DFT results

[r2SCAN+rVV10] CrSrC (space group P4/nmm): interband ε2 (0.5 eV) = 34, interband ε2 (0.75 eV) = 21, interband ε2 (1 eV) = 13, interband ε2 (1.25 eV) = 16, interband ε2 (1.5 eV) = 9.6, interband ε2 (2 eV) = 8.4
[r2SCAN meta-GGA] Ti4Ni2O (space group Fd-3m): colour CIELAB (L*) = 76, colour CIELAB (a*) = -1, colour CIELAB (b*) = -4, colour CIELAB (C*) = 4
[r2SCAN meta-GGA] Ni7Sc3Si4 (space group C2/m): mean Bader charge (Sc) = 1.60 e, mean Bader charge (Ni) = -0.58 e, mean Bader charge (Si) = -0.19 e
[r2SCAN meta-GGA] AlV6Ta (space group Amm2): plasma frequency = 2.89 eV, rms Fermi velocity = 2.09 ×10⁵ m/s, resistivity times mean free path = 14.1 ×10⁻¹⁶ Ω m², lowest plasma frequency = 2.34 eV, highest plasma frequency = 3.57 eV, resistivity times mean free path along best axis = 10.2 ×10⁻¹⁶ Ω m²
[r2SCAN meta-GGA] IrLiK3O4 (space group C2/c): volume = 16.3 Å³/atom
[r2SCAN shifted to the HSE06 gap] SrNaBO3 (space group P21/c): refractive index at long wavelengths = 1.66, electronic permittivity = 2.75, refractive index at 589 nm = 1.67, birefringence at long wavelengths = 0.041, birefringence at 589 nm = 0.043, Abbe number = 62
[r2SCAN+rVV10] Bi4SnSr2 (space group P-4m2): absorption of a small sphere in water (400 to 700 nm) = 16 μm²/μm³, absorption of a small sphere in water (700 to 1350 nm) = 8.0 μm²/μm³
[r2SCAN meta-GGA] Ag5Cu3P4O16 (space group C2/c): formation energy = -1.44 eV/atom
[r2SCAN meta-GGA] Cu3TeS3Cl (space group R3m): band centre from the valence band top (filled shells, S 3p) = -4.33 eV, electrons per atom (filled shells, Cl 3p) = 5.6, band centre from the valence band top (filled shells, Cl 3p) = -3.87 eV
[r2SCAN meta-GGA] Nb4Ta2Si5 (space group Ibam): unscreened plasma energy of free electrons = 2.57 eV, least unscreened plasma energy over polarisations = 1.95 eV, lowest plasmon = 20.45 eV, sunlight absorbed by an opaque piece = 44 %, daylight through a 10 nm film = 23 %, width of hyperbolic range = 0.00 eV
[r2SCAN+rVV10] KTbGeS4 (space group P21): mean Bader charge (K) = 0.85 e, mean Bader charge (Tb) = 1.98 e, mean Bader charge (Ge) = 1.40 e, mean Bader charge (S) = -1.06 e
[r2SCAN+rVV10 shifted to the HSE06 gap] C10H6O2N2F6 (space group P-1): refractive index at 589 nm (at 43° from b) = 1.49, refractive index at 589 nm (at 38° from a) = 1.78, refractive index at 589 nm (at 48° from b) = 2.01
[r2SCAN meta-GGA] MoIn4 (space group Im-3m): states at the Fermi level = 0.067 per eV per atom
[r2SCAN meta-GGA] Zn8Mg3Sc (space group R3m): volume = 16.2 Å³/atom
[r2SCAN+rVV10] SnY4Se2S (space group Imma): states at the Fermi level = 0.31 per eV per atom
[r2SCAN shifted to the HSE06 gap] Al2LiPN4 (space group I-42m): refractive index at 589 nm (across c) = 2.00, refractive index at 589 nm (along c) = 2.04
[r2SCAN+rVV10] ZrTb3Rb3S8 (space group R-3m): electron mass (in the ab plane) = 0.59 m_e, electron mass (along c) = 1.4 m_e
[r2SCAN meta-GGA] La8Pd5Au (space group I-4): mean Bader basin volume (La) = 24.9 Å³, mean Bader basin volume (Pd) = 31.8 Å³, mean Bader basin volume (Au) = 34.8 Å³
[r2SCAN meta-GGA] Sc4PdPt2Ag (space group R-3m): interband ε2 (0.5 eV) = 86, interband ε2 (0.75 eV) = 39, interband ε2 (1 eV) = 15, interband ε2 (1.25 eV) = 7.4, interband ε2 (1.5 eV) = 6.2, interband ε2 (2 eV) = 6.4
[r2SCAN+rVV10] KRbAsH (space group Cm): energy above hull = 27 meV/atom, cohesive energy = 2.23 eV/atom, density = 2.48 g/cm³
[r2SCAN+rVV10] Sn3TeSe6 (space group P21/m): shear modulus = 12.6 GPa, Young's modulus = 33.0 GPa, Poisson ratio = 0.30, density = 5.69 g/cm³, hydrostatic bulk modulus = 26.4 GPa, universal anisotropy index = 2.0
[r2SCAN+U] CaWF5 (space group C2/c): largest spin moment within a sphere = 1.46 μB, mean spin splitting in the top 1 eV of filled states = 0.011 eV, mean spin splitting in the bottom 1 eV of empty states = 0.018 eV, best other order less best altermagnet = 0.0 meV per magnetic atom
[r2SCAN meta-GGA] Cr2Li5N5 (space group P-1): mean Bader charge (Li) = 0.88 e, mean Bader charge (Cr) = 1.68 e, mean Bader charge (N) = -1.55 e
[r2SCAN+rVV10] ordered Mg0.75Cd0.25Se (space group P-43m): mean Bader charge (Mg) = 1.65 e, mean Bader charge (Cd) = 0.81 e, mean Bader charge (Se) = -1.44 e